Computed values

The reaction [C6H6N]* + ZrCl4 → Cl* + [C6H6N]ZrCl3 at a full inhibitor layer of aniline (bound by aniline + OH* → C6H6N* + H2O; 4.2 per nm²), less one molecule per cell, on amorphous HfO2 with 6.7 OH/nm² (1.19 nm² cell) was studied in optB88-vdW//r2SCAN+rVV10 (remark: not checked against measurements; one patch of a glass that a learned potential made), where its reaction energy (from the separated reactants to the separated products) equals 0.31 eV.

Within rev-vdW-DF2//r2SCAN+rVV10, the reaction O-H* + Co(iPr-amd)2 → O-Co(iPr-amd)* + HiPr-amd (Co(iPr-amd)2 = bis(N,N'-diisopropylacetamidinato)cobalt) on amorphous SiO2 with 4.1 OH/nm² (1.45 nm² cell) (remark: not checked against measurements; one patch of a glass that a learned potential made; the slab has a lower form) is found to have a reaction energy (from the separated reactants to the separated products, with the surface annealed) of -0.28 eV.